DFT results

r2SCAN+rVV10 run on Y₄N₃ [R-3m] finished: unscreened Drude ħω_p = 2.86 eV, minimum unscreened plasma energy over polarizations = 1.32 eV, lowest plasmon excitation energy = 12.71 eV, localised surface plasmon Q factor (−ε1/ε2) for 633 nm light = 0.26, solar-weighted absorptance of an optically thick sample = 57 %, T_lum (film thickness 10 nm) = 71 %
r2SCAN+rVV10 run on La₈GeSe₄S₃ [R-3m] finished: unscreened Drude ħω_p = 3.36 eV, minimum unscreened plasma energy over polarizations = 2.75 eV, lowest plasmon excitation energy = 11.62 eV, solar-weighted absorptance of an optically thick sample = 53 %, T_lum (film thickness 10 nm) = 64 %, width of the hyperbolic frequency range = 0.00 eV
r2SCAN+rVV10 run on Hf₂TaSe₆ [C2/m] finished: unscreened Drude ħω_p = 2.72 eV, minimum unscreened plasma energy over polarizations = 0.99 eV, lowest plasmon excitation energy = 0.95 eV, spectral width of the transmission window above the plasmon = 0.12 eV, solar-weighted absorptance of an optically thick sample = 64 %, T_lum (film thickness 10 nm) = 40 %
r2SCAN run on RhInSn₂ [Cmcm] finished: unscreened Drude ħω_p = 3.79 eV, minimum unscreened plasma energy over polarizations = 3.49 eV, lowest plasmon excitation energy = 14.36 eV, localised surface plasmon Q factor (−ε1/ε2) for 633 nm light = 0.04, solar-weighted absorptance of an optically thick sample = 40 %, T_lum (film thickness 10 nm) = 17 %
r2SCAN run on Ca₂Ir₂Sb [C2/c] finished: unscreened Drude ħω_p = 2.62 eV, minimum unscreened plasma energy over polarizations = 1.69 eV, lowest plasmon excitation energy = 13.14 eV, solar-weighted absorptance of an optically thick sample = 53 %, T_lum (film thickness 10 nm) = 33 %, width of the hyperbolic frequency range = 0.00 eV
r2SCAN run on Rh₇Sn₃ [C2/m] finished: unscreened Drude ħω_p = 2.81 eV, minimum unscreened plasma energy over polarizations = 2.43 eV, lowest plasmon excitation energy = 17.59 eV, localised surface plasmon Q factor (−ε1/ε2) for 633 nm light = 0.19, solar-weighted absorptance of an optically thick sample = 36 %, T_lum (film thickness 10 nm) = 15 %
r2SCAN run on La₃Cu₄Zn₂ [C2/m] finished: unscreened Drude ħω_p = 4.45 eV, minimum unscreened plasma energy over polarizations = 3.71 eV, lowest plasmon excitation energy = 11.87 eV, localised surface plasmon Q factor (−ε1/ε2) for 633 nm light = 1.7, solar-weighted absorptance of an optically thick sample = 29 %, T_lum (film thickness 10 nm) = 45 %
r2SCAN run on BaCuIn4 [Cmcm] finished: unscreened Drude ħω_p = 4.65 eV, minimum unscreened plasma energy over polarizations = 4.23 eV, lowest plasmon excitation energy = 10.97 eV, localised surface plasmon Q factor (−ε1/ε2) for 633 nm light = 0.86, solar-weighted absorptance of an optically thick sample = 28 %, T_lum (film thickness 10 nm) = 22 %
r2SCAN run on YCuGa [C2/m] finished: unscreened Drude ħω_p = 4.09 eV, minimum unscreened plasma energy over polarizations = 3.41 eV, lowest plasmon excitation energy = 13.70 eV, localised surface plasmon Q factor (−ε1/ε2) for 633 nm light = 0.37, solar-weighted absorptance of an optically thick sample = 43 %, T_lum (film thickness 10 nm) = 35 %
r2SCAN run on RhPdZnSn [F-43m] finished: unscreened Drude ħω_p = 6.63 eV, lowest plasmon excitation energy = 13.07 eV, localised surface plasmon Q factor (−ε1/ε2) for 633 nm light = 0.20, solar-weighted absorptance of an optically thick sample = 39 %, T_lum (film thickness 10 nm) = 44 %, interband ε2 averaged over 800–2500 nm = 9.7
r2SCAN run on SrAu₆Si₂ [P4/mmm] finished: unscreened Drude ħω_p = 5.31 eV, minimum unscreened plasma energy over polarizations = 4.25 eV, lowest plasmon excitation energy = 11.85 eV, localised surface plasmon Q factor (−ε1/ε2) for 633 nm light = 0.40, solar-weighted absorptance of an optically thick sample = 36 %, T_lum (film thickness 10 nm) = 26 %
r2SCAN run on Nb₃WMn₄ [Pmmm] finished: unscreened Drude ħω_p = 4.88 eV, minimum unscreened plasma energy over polarizations = 4.60 eV, lowest plasmon excitation energy = 11.18 eV, solar-weighted absorptance of an optically thick sample = 40 %, T_lum (film thickness 10 nm) = 9 %, width of the hyperbolic frequency range = 0.00 eV
r2SCAN+rVV10 run on Ca₃Te₂ [R-3m] finished: unscreened Drude ħω_p = 1.76 eV, minimum unscreened plasma energy over polarizations = 0.56 eV, lowest plasmon excitation energy = 1.32 eV, spectral width of the transmission window above the plasmon = 1.67 eV, solar-weighted absorptance of an optically thick sample = 73 %, T_lum (film thickness 10 nm) = 75 %
r2SCAN run on PtCu6Ag [P4/mmm] finished: unscreened Drude ħω_p = 6.24 eV, localised surface plasmon Q factor (−ε1/ε2) for 633 nm light = 0.93, solar-weighted absorptance of an optically thick sample = 27 %, T_lum (film thickness 10 nm) = 32 %, width of the hyperbolic frequency range = 0.00 eV, interband ε2 averaged over 800–2500 nm = 44
r2SCAN run on Ni₅Ga [Cmmm] finished: unscreened Drude ħω_p = 4.90 eV, minimum unscreened plasma energy over polarizations = 4.60 eV, lowest plasmon excitation energy = 12.65 eV, localised surface plasmon Q factor (−ε1/ε2) for 633 nm light = 0.53, solar-weighted absorptance of an optically thick sample = 31 %, T_lum (film thickness 10 nm) = 22 %
r2SCAN run on Pt₃ZnAl₂ [P4/mmm] finished: unscreened Drude ħω_p = 7.02 eV, minimum unscreened plasma energy over polarizations = 5.92 eV, lowest plasmon excitation energy = 19.12 eV, localised surface plasmon Q factor (−ε1/ε2) for 633 nm light = 0.28, solar-weighted absorptance of an optically thick sample = 36 %, T_lum (film thickness 10 nm) = 39 %
r2SCAN run on Sc₃RhAl₃Ge₂ [P-62m] finished: unscreened Drude ħω_p = 2.74 eV, minimum unscreened plasma energy over polarizations = 2.67 eV, lowest plasmon excitation energy = 16.33 eV, solar-weighted absorptance of an optically thick sample = 51 %, T_lum (film thickness 10 nm) = 22 %, width of the hyperbolic frequency range = 0.00 eV
r2SCAN run on Mg₂Rh₂P [P4/mbm] finished: unscreened Drude ħω_p = 4.48 eV, minimum unscreened plasma energy over polarizations = 3.86 eV, lowest plasmon excitation energy = 13.74 eV, solar-weighted absorptance of an optically thick sample = 46 %, T_lum (film thickness 10 nm) = 27 %, width of the hyperbolic frequency range = 0.00 eV
r2SCAN run on ordered Ba₁.₅Ca₁.₅Ag₂ [Amm2] finished: unscreened Drude ħω_p = 2.23 eV, minimum unscreened plasma energy over polarizations = 2.03 eV, lowest plasmon excitation energy = 8.11 eV, localised surface plasmon Q factor (−ε1/ε2) for 633 nm light = 0.91, solar-weighted absorptance of an optically thick sample = 36 %, T_lum (film thickness 10 nm) = 50 %
r2SCAN run on RhZn₅ [P-62m] finished: unscreened Drude ħω_p = 6.97 eV, minimum unscreened plasma energy over polarizations = 6.37 eV, lowest plasmon excitation energy = 13.84 eV, localised surface plasmon Q factor (−ε1/ε2) for 633 nm light = 0.65, solar-weighted absorptance of an optically thick sample = 32 %, T_lum (film thickness 10 nm) = 35 %
r2SCAN run on PaPuGa₆ [P-6m2] finished: unscreened Drude ħω_p = 2.68 eV, minimum unscreened plasma energy over polarizations = 2.11 eV, lowest plasmon excitation energy = 14.48 eV, localised surface plasmon Q factor (−ε1/ε2) for 633 nm light = 0.04, solar-weighted absorptance of an optically thick sample = 39 %, T_lum (film thickness 10 nm) = 18 %
r2SCAN run on LaRhPdSb₂ [P4/nmm] finished: unscreened Drude ħω_p = 4.30 eV, minimum unscreened plasma energy over polarizations = 3.11 eV, lowest plasmon excitation energy = 14.73 eV, solar-weighted absorptance of an optically thick sample = 48 %, T_lum (film thickness 10 nm) = 36 %, width of the hyperbolic frequency range = 0.00 eV
r2SCAN+rVV10 run on La₄RhSe₃ [Cmmm] finished: unscreened Drude ħω_p = 2.51 eV, minimum unscreened plasma energy over polarizations = 1.87 eV, lowest plasmon excitation energy = 11.52 eV, solar-weighted absorptance of an optically thick sample = 62 %, T_lum (film thickness 10 nm) = 56 %, width of the hyperbolic frequency range = 0.00 eV
r2SCAN run on Ti4Nb3Al [P4/mmm] finished: unscreened Drude ħω_p = 3.32 eV, minimum unscreened plasma energy over polarizations = 3.26 eV, lowest plasmon excitation energy = 18.39 eV, localised surface plasmon Q factor (−ε1/ε2) for 633 nm light = 0.41, solar-weighted absorptance of an optically thick sample = 34 %, T_lum (film thickness 10 nm) = 24 %
r2SCAN run on TaCr₂B₆ [P6/mmm] finished: unscreened Drude ħω_p = 3.74 eV, minimum unscreened plasma energy over polarizations = 3.05 eV, lowest plasmon excitation energy = 23.08 eV, localised surface plasmon Q factor (−ε1/ε2) for 633 nm light = 0.28, solar-weighted absorptance of an optically thick sample = 42 %, T_lum (film thickness 10 nm) = 27 %
r2SCAN run on VMoB₃ [Cmcm] finished: unscreened Drude ħω_p = 5.18 eV, minimum unscreened plasma energy over polarizations = 3.65 eV, localised surface plasmon Q factor (−ε1/ε2) for 633 nm light = 0.15, solar-weighted absorptance of an optically thick sample = 34 %, T_lum (film thickness 10 nm) = 19 %, width of the hyperbolic frequency range = 0.00 eV
r2SCAN run on La₂IrZn₁₆ [R3m] finished: unscreened Drude ħω_p = 2.96 eV, minimum unscreened plasma energy over polarizations = 2.91 eV, lowest plasmon excitation energy = 12.94 eV, localised surface plasmon Q factor (−ε1/ε2) for 633 nm light = 0.28, solar-weighted absorptance of an optically thick sample = 34 %, T_lum (film thickness 10 nm) = 18 %
r2SCAN run on Ti₂MoC₂ [C2/m] finished: unscreened Drude ħω_p = 3.53 eV, minimum unscreened plasma energy over polarizations = 3.13 eV, lowest plasmon excitation energy = 22.56 eV, solar-weighted absorptance of an optically thick sample = 45 %, T_lum (film thickness 10 nm) = 28 %, width of the hyperbolic frequency range = 0.00 eV
r2SCAN run on Ni₄Al₃Ge [R3] finished: unscreened Drude ħω_p = 4.08 eV, minimum unscreened plasma energy over polarizations = 4.02 eV, lowest plasmon excitation energy = 19.41 eV, solar-weighted absorptance of an optically thick sample = 47 %, T_lum (film thickness 10 nm) = 22 %, width of the hyperbolic frequency range = 0.00 eV
r2SCAN run on La₂RuCu [Fm-3m] finished: unscreened Drude ħω_p = 4.68 eV, lowest plasmon excitation energy = 11.07 eV, localised surface plasmon Q factor (−ε1/ε2) for 633 nm light = 0.02, solar-weighted absorptance of an optically thick sample = 41 %, T_lum (film thickness 10 nm) = 21 %, interband ε2 averaged over 800–2500 nm = 31
r2SCAN run on MoAs [P-6m2] finished: unscreened Drude ħω_p = 5.00 eV, minimum unscreened plasma energy over polarizations = 4.72 eV, lowest plasmon excitation energy = 1.03 eV, interband absorption edge = 0.87 eV, spectral width of the transmission window above the plasmon = 0.00 eV, solar-weighted absorptance of an optically thick sample = 51 %
r2SCAN run on CaSc₄O₆ [Cmcm] finished: unscreened Drude ħω_p = 2.92 eV, minimum unscreened plasma energy over polarizations = 0.85 eV, lowest plasmon excitation energy = 2.35 eV, spectral width of the transmission window above the plasmon = 2.85 eV, localised surface plasmon Q factor (−ε1/ε2) for 633 nm light = 1.8, solar-weighted absorptance of an optically thick sample = 48 %